Computed values

SiCaON glass (28.8 at.% Si, 9.6 at.% Ca, 50.5 at.% O and 11.1 at.% N) by r²SCAN+rVV10 (remark: a learned potential made the glass) => harmonic cV at 500 K 0.930 J g⁻¹ K⁻¹, harmonic cV at 600 K 0.986 J g⁻¹ K⁻¹
tin zinc aluminum oxide glass (Zn/(Sn+Zn+Al) = 0.34, Al/(Sn+Zn+Al) = 0.16) by r²SCAN+rVV10 (remark: a learned potential made the glass) => harmonic cV at 100 K 0.180 J g⁻¹ K⁻¹, harmonic cV at 150 K 0.269 J g⁻¹ K⁻¹, harmonic cV at 200 K 0.340 J g⁻¹ K⁻¹, harmonic cV at 250 K 0.394 J g⁻¹ K⁻¹, harmonic cV at room temperature 0.434 J g⁻¹ K⁻¹, harmonic cV at 400 K 0.485 J g⁻¹ K⁻¹
Si₀.₁₇₆B₀.₁₄₇C₀.₆₇₆:H glass (32 at.% H, 2.359 g/cm3) by r²SCAN+rVV10 (remark: a learned potential made the glass) => harmonic cV at 100 K 0.169 J g⁻¹ K⁻¹, harmonic cV at 150 K 0.343 J g⁻¹ K⁻¹, harmonic cV at 200 K 0.529 J g⁻¹ K⁻¹, harmonic cV at 250 K 0.714 J g⁻¹ K⁻¹, harmonic cV at room temperature 0.891 J g⁻¹ K⁻¹, harmonic cV at 400 K 1.19 J g⁻¹ K⁻¹
tantalum titanium germanium niobium oxide glass (Ti/(Ta+Ti+Ge+Nb) = 0.21, Ge/(Ta+Ti+Ge+Nb) = 0.2, Nb/(Ta+Ti+Ge+Nb) = 0.07) by r²SCAN+rVV10 (remark: a learned potential made the glass) => harmonic cV at 100 K 0.154 J g⁻¹ K⁻¹, harmonic cV at 150 K 0.230 J g⁻¹ K⁻¹, harmonic cV at 200 K 0.289 J g⁻¹ K⁻¹, harmonic cV at 250 K 0.334 J g⁻¹ K⁻¹, harmonic cV at room temperature 0.368 J g⁻¹ K⁻¹, harmonic cV at 400 K 0.415 J g⁻¹ K⁻¹
B₀.₆₄₈N₀.₃₅₂:H glass (12 at.% H, 2.640 g/cm3) by r²SCAN+rVV10 (remark: a learned potential made the glass) => harmonic cV at 500 K 1.51 J g⁻¹ K⁻¹, harmonic cV at 600 K 1.68 J g⁻¹ K⁻¹
aluminum hafnium yttrium zirconium oxide glass (Hf/(Al+Hf+Y+Zr) = 0.28, Y/(Al+Hf+Y+Zr) = 0.22, Zr/(Al+Hf+Y+Zr) = 0.21) by r²SCAN+rVV10 (remark: a learned potential made the glass) => harmonic cV at 100 K 0.155 J g⁻¹ K⁻¹, harmonic cV at 150 K 0.243 J g⁻¹ K⁻¹, harmonic cV at 200 K 0.313 J g⁻¹ K⁻¹, harmonic cV at 250 K 0.366 J g⁻¹ K⁻¹, harmonic cV at room temperature 0.406 J g⁻¹ K⁻¹, harmonic cV at 400 K 0.457 J g⁻¹ K⁻¹
hafnium titanium scandium oxide glass (Ti/(Hf+Ti+Sc) = 0.15, Sc/(Hf+Ti+Sc) = 0.11) by r²SCAN+rVV10 (remark: a learned potential made the glass) => harmonic cV at 500 K 0.373 J g⁻¹ K⁻¹, harmonic cV at 600 K 0.386 J g⁻¹ K⁻¹
amorphous Si52Al35B13 oxide by r²SCAN+rVV10 (remark: a learned potential made the glass) => harmonic cV at 100 K 0.266 J g⁻¹ K⁻¹, harmonic cV at 150 K 0.425 J g⁻¹ K⁻¹, harmonic cV at 200 K 0.560 J g⁻¹ K⁻¹, harmonic cV at 250 K 0.674 J g⁻¹ K⁻¹, harmonic cV at room temperature 0.769 J g⁻¹ K⁻¹, harmonic cV at 400 K 0.912 J g⁻¹ K⁻¹